DFT results

Calculations on PdZr₃S₆ (space group R3̄, No. 148) with r2SCAN yield a C11 of 138 GPa, a C12 of 32.8 GPa, a C13 of 32.0 GPa, a C33 of 89.7 GPa, a C44 of 10.4 GPa and a C14 of 0.5 GPa. Calculations on ThCoC₂ (space group Amm2, No. 38) with r2SCAN yield an ε″ (interband, 0.5 eV) of 5.0, an ε″ (interband, 0.75 eV) of 6.6, an ε″ (interband, 1 eV) of 17, an ε″ (interband, 1.25 eV) of 19, an ε″ (interband, 1.5 eV) of 15 and an ε″ (interband, 2 eV) of 17. Calculations on Ba₂Rh₃ (space group Fdd2, No. 43) with r2SCAN yield a worst-axis ρ0λ of 58.9 ×10⁻¹⁶ Ω m² and a transport spin polarization of 9 %. With r2SCAN+rVV10, we obtain for PbGa₂Cl₆ (space group C2/c, No. 15) a calculated minimum vertical gap between the valence and conduction bands of 2.79 eV and a calculated SOC-corrected band gap of 2.79 eV.